Na3AmBi2 (P-3m1) by r2SCAN+rVV10 -> magnitude of the spin contribution to the americium magnetic moment in the presence of SOC 6.37 μ_B
C$_{11}$H$_{23}$Cl$_2$NSi$_2$Ti (P-1, No. 2) by hybrid DFT (HSE06) -> theoretical energy gap 3.39 eV
Ba$_2$LaFeO$_5$ (barium lanthanum iron oxide) (P2$_1$/c, No. 14) by r2SCAN+U -> K$_0$ 71 GPa
intermetallic LaRuGa (P4/nmm, No. 129) by DFT (r2SCAN) -> Re ε$_r$ at 633 nm wavelength 5.5, ε$_2$ at 633 nm 24
TlBiSeS (R3m, No. 160) by r2SCAN+rVV10 -> electron effective mass in the ab plane 0.16 m_0, electron effective mass along [001] 0.21 m_0
intermetallic Co$_2$ZnAl (P4/mmm, No. 123) by DFT (r2SCAN) -> EFG V$_{zz}$ (Co) 0.76 ×10²¹ V/m², quadrupole asymmetry parameter for cobalt 0.00, size of the Co NMR quadrupolar coupling C$_Q$ 7.74 MHz, position of the highest-frequency peak in the cobalt NQR spectrum 1.66 MHz, EFG V$_{zz}$ (Zn) -0.16 ×10²¹ V/m², quadrupole asymmetry parameter for zinc 0.00
Ca$_3$Zr$_2$TaN$_6$ (calcium zirconium tantalum nitride) (C2/m, No. 12) by DFT (r2SCAN) -> hyperbolic bandwidth 0.00 eV, absorptive part ε$_2$ of the interband dielectric function averaged from 800 to 2500 nm 0.62
intermetallic Ba$_3$Ca$_2$Bi$_3$ (P6$_3$/mcm, No. 193) by r2SCAN+rVV10 -> K$_0$ 30 GPa
La3Rh2PdSn3 (P-62m) by DFT (r2SCAN) -> elastic stiffness constant C$_{11}$ 138 GPa, elastic stiffness constant C$_{12}$ 68.7 GPa, elastic stiffness constant C$_{13}$ 74.7 GPa, elastic stiffness constant C$_{33}$ 154 GPa, elastic stiffness constant C$_{44}$ 46.6 GPa
Ti$_3$CN$_2$ (Immm, No. 71) by DFT (r2SCAN) -> free-carrier plasma frequency 6.26 eV, Fermi-surface rms average of v$_F$ 6.34 ×10⁵ m/s, product of electrical resistivity ρ and carrier mean free path λ 8.33 ×10⁻¹⁶ Ω m², lowest plasma frequency ω$_p$ 5.44 eV, ħω_p (max) 6.94 eV, electrical resistivity times electron mean free path (ρ·λ) for transport along the best axis 7.21 ×10⁻¹⁶ Ω m²
intermetallic Pd$_8$AgGa$_2$ (C2/m, No. 12) by DFT (r2SCAN) -> ε$_2$^inter(3 eV) 11, ε$_2$^inter(5 eV) 5.6
Ca$_3$Mg$_2$Au$_2$P$_4$ (calcium magnesium gold phosphide) (P-3m1, No. 164) by DFT (r2SCAN) -> average Bader charge of Ca 1.48 e, average Bader charge of Mg 1.61 e, average Bader charge of Au -0.67 e, average Bader charge of P -1.58 e
intermetallic LaCuSn$_2$ (Cmcm, No. 63) by DFT (r2SCAN) -> density of electronic states at ε$_F$ 0.25 per eV per atom
Rb2NbCl4F2 (C2/m) by r2SCAN+rVV10 -> average atomic basin volume of rubidium from Bader analysis 26.5 Å^3, average atomic basin volume of niobium from Bader analysis 11.4 Å^3, average atomic basin volume of chlorine from Bader analysis 31.6 Å^3, average atomic basin volume of fluorine from Bader analysis 17.3 Å^3
intermetallic ZrPd$_9$Cu$_2$ (P4/mmm, No. 123) by DFT (r2SCAN) -> average Bader charge of Zr 1.84 e, average Bader charge of Pd -0.27 e, average Bader charge of Cu 0.30 e
La$_4$PtPTe$_2$ (P2/m, No. 10) by r2SCAN+rVV10 -> reflectivity for light of wavelength 450 nm 32 %, reflectivity for light of wavelength 550 nm 28 %, reflectivity for light of wavelength 633 nm 24 %, reflectivity for light of wavelength 650 nm 24 %